First-principles data

| Compound | Symmetry | System | Theory | Remark | Result | experiment |
|---|---|---|---|---|---|---|
| SnGeO4 | Pnc2 | - | PBEsol | doubtful | directional harmonic mean hole mass ⟨1/mh*⟩⁻¹ 2.106 m₀ | - |
| O9Pb3SnTi2 | Cm, #8 | - | LDA | - | cell volume per atom 12.4 Å3/atom | - |
| C2SiZr | P3m1, #156 | P3m1 order with 38% unlike pairs | PBEsol | - | cell volume per atom 13.2 Å3/atom | - |
| FeNi3 | Pmmn, #59 | - | PBEsol | - | average DOS within approximately ±0.2 eV of the Fermi level 0.862 states/eV per atom; degree of spin polarisation around EF -63.03 %; maximum local spin moment 2.712 μ_B | FeNi3 (phase not stated): ordered moment = 2.97 μB (for Fe, ordered alloy, order about 0.9 assumed, neutron diffraction) |
| LiNO2 | Imm2, #44 | - | PBEsol+D3 | - | formation energy -1.15 eV atom⁻¹ | LiNO2 (phase not stated): formation enthalpy = -372.4 kJ/mol (298 K) |
| L21 Co2MnTi | - | - | PET-OMat-S (machine-learned potential) | - | formation energy -0.30 eV atom⁻¹ | - |
| wurtzite ZnSe | P63mc | - | r2SCAN | - | melting temperature Tm 1673 K | melting point = 1515 °C (hexagonal) |
| Fe2Pb3O8 | C2 | - | PBE+U | - | maximum local spin moment 4.120 μ_B | - |
| HfS4Ti | P3m1, #156 | - | r2SCAN+D3(BJ) | - | elastic stiffness c13 9.65 GPa; elastic stiffness c33 40.36 GPa; elastic stiffness c44 7.77 GPa; Poisson's ratio from the Hill-averaged bulk and shear moduli 0.245 | - |
| HfSi | Pnma, #62 | on the lattice of IrSi | PBE | - | nearest-neighbor distance averaged over all atoms 2.432 Å; average Hf-site bond length (6 nearest neighbors) 2.565 Å | - |
| CdGeP2 | R3m, #160 | +3% biaxial strain in the (0001) plane | PET-OMat-S (machine-learned potential) | - | total energy per atom referenced to zero strain 15.02 meV atom⁻¹; mean in-plane stress σ∥ (positive = tensile) 3.197 GPa | - |
| hexagonal GeSb4Te7 | P-3m1 | +4.5% shear strain between [11-20] and [0001] | rev-vdW-DF2 | - | total energy per atom referenced to zero strain 6.398 meV atom⁻¹; shear stress τ 1.364 GPa | - |
| HfO8W3 | P2/m, #10 | - | PBE | - | compression modulus 247 GPa | - |
| AlFLiP | P63mc, #186 | - | PBE | - | directional harmonic mean hole mass ⟨1/mh*⟩⁻¹ 0.287 m₀ | - |
| Y2TaNbO8 | C2 | -1.5% biaxial strain in the (100) plane | PBEsol | - | unit-cell edge length a 6.945 Å; lattice constant b 10.74 Å; unit-cell parameter c 4.971 Å; crystallographic density Dx 6.775 g/cm3; nearest-neighbor distance averaged over all atoms 1.957 Å; shortest O–X distance (X in the first shell) 1.847 Å | - |
| CaMn4O8 | R-3m, #166 | -0.5% biaxial strain in the (0001) plane | PBE | - | average DOS within approximately ±0.4 eV of the Fermi level 0.355 states/eV per atom; degree of spin polarisation around EF -99.23 %; maximum local spin moment 2.462 μ_B | - |